r2SCAN predicts that Sc8As4S3 in C2/m, #12 has a mass per unit volume of 4.15 g/cm³, an energy relative to competing phases of 39 meV/atom, an atomization energy per atom of 5.19 eV/atom and a N(E_F) of 0.47 per eV per atom.
r²SCAN+rVV10 gives In32P31O in P-43m a mass per unit volume of 4.79 g/cm³, an energy relative to competing phases of 29 meV/atom, an atomization energy per atom of 3.45 eV/atom and a N(E_F) of 0.10 per eV per atom.
r2SCAN predicts that Sr3Er2O5Br2 in I4/mmm, #139 has a mass per unit volume of 5.97 g/cm³ and an energy relative to competing phases of 74 meV/atom.
vdW-DF3-opt2 predicts that NbSe2 in P63/mmc, #194 has a mass per unit volume of 6.52 g/cm³, an energy relative to competing phases of -34 meV/atom and a N(E_F) of 0.93 per eV per atom. When NbSe2 (P63/mmc) is measured, the density is 6.3 g/cm³.
r2SCAN gives Hf4AlP in I422 a mass per unit volume of 11.39 g/cm³, an energy relative to competing phases of -16 meV/atom, an atomization energy per atom of 6.16 eV/atom and a N(E_F) of 0.34 per eV per atom.
r2SCAN predicts that CaMg2N2 in P-3m1 has a mass per unit volume of 2.97 g/cm³, an energy relative to competing phases of -47 meV/atom and an atomization energy per atom of 4.01 eV/atom.
r2SCAN predicts that Lu2Ir3B6 in Cmmm, #65 has a mass per unit volume of 12.93 g/cm³, an energy relative to competing phases of 15 meV/atom, an atomization energy per atom of 6.81 eV/atom and a N(E_F) of 0.22 per eV per atom.
r2SCAN predicts that LuFe4B in P6/mmm, #191 has a mass per unit volume of 8.89 g/cm³, an energy relative to competing phases of 34 meV/atom, an atomization energy per atom of 5.05 eV/atom and a N(E_F) of 0.36 per eV per atom.
r2SCAN predicts that CaPtO3 in Cmcm has a mass per unit volume of 8.24 g/cm³, an energy relative to competing phases of -15 meV/atom and an atomization energy per atom of 5.03 eV/atom.
r²SCAN+D4 predicts that AgBiO2 in P21/m, #11 has a mass per unit volume of 8.26 g/cm³ and an energy relative to competing phases of 23 meV/atom.
r²SCAN+rVV10 gives La2Zn5Al in Cmcm a mass per unit volume of 6.34 g/cm³, an energy relative to competing phases of 25 meV/atom, an atomization energy per atom of 2.97 eV/atom and a N(E_F) of 0.54 per eV per atom.
r2SCAN predicts that Ti2SnO6 in P-31m, #162 has a mass per unit volume of 5.32 g/cm³, an energy relative to competing phases of 45 meV/atom and an atomization energy per atom of 6.07 eV/atom.
r²SCAN+rVV10 gives Y3Cu9Al2 in Immm, #71 a mass per unit volume of 6.72 g/cm³, an energy relative to competing phases of 43 meV/atom, an atomization energy per atom of 4.40 eV/atom and a N(E_F) of 0.47 per eV per atom.
r2SCAN gives ZrNbRh6 in P63/mmc, #194 a mass per unit volume of 11.25 g/cm³, an energy relative to competing phases of 13 meV/atom, an atomization energy per atom of 6.24 eV/atom and a N(E_F) of 0.71 per eV per atom.
r²SCAN+rVV10 predicts that Ta5Ge3B in P63/mcm, #193 has a mass per unit volume of 13.92 g/cm³, an energy relative to competing phases of 9 meV/atom, an atomization energy per atom of 7.21 eV/atom and a N(E_F) of 0.42 per eV per atom.
r2SCAN predicts that Mg2Al2Ti5O15 in C2/m, #12 has a mass per unit volume of 3.88 g/cm³, an energy relative to competing phases of 79 meV/atom and an atomization energy per atom of 6.40 eV/atom.
r²SCAN+rVV10 predicts that Er2CoSn6 in Cmmm has a mass per unit volume of 8.77 g/cm³, an energy relative to competing phases of 16 meV/atom and a N(E_F) of 0.38 per eV per atom.
r2SCAN gives pyrochlore Lu2Ti2O7 a mass per unit volume of 7.41 g/cm³ and an atomization energy per atom of 7.04 eV/atom. When it is measured, the density is 7290 kg/m³.
r²SCAN+rVV10 predicts that ordered GeSe0.75S0.25 in Pmn21, #31 has a mass per unit volume of 5.21 g/cm³, an energy relative to competing phases of 75 meV/atom and an atomization energy per atom of 3.61 eV/atom.
r2SCAN gives Ba2Ni2Rh in P-3m1, #164 a mass per unit volume of 5.57 g/cm³, an energy relative to competing phases of 17 meV/atom, an atomization energy per atom of 3.89 eV/atom and a N(E_F) of 0.60 per eV per atom.
r2SCAN gives ordered Hf1.5Zr0.5N in Pm, #6 a mass per unit volume of 11.68 g/cm³, an energy relative to competing phases of 5 meV/atom, an atomization energy per atom of 7.09 eV/atom and a N(E_F) of 0.40 per eV per atom.
r2SCAN gives Cu4ZnP10 in R3m, #160 a mass per unit volume of 3.72 g/cm³, an energy relative to competing phases of 55 meV/atom and an atomization energy per atom of 3.55 eV/atom.
r²SCAN+rVV10 gives Pt2Au3 in R-3m, #166 a mass per unit volume of 19.93 g/cm³, an energy relative to competing phases of 26 meV/atom, an atomization energy per atom of 4.65 eV/atom and a N(E_F) of 0.65 per eV per atom.
r²SCAN+rVV10 predicts that orthorhombic LaYO3 in Pnma, #62 has a mass per unit volume of 6.05 g/cm³, an energy relative to competing phases of 12 meV/atom and an atomization energy per atom of 7.24 eV/atom.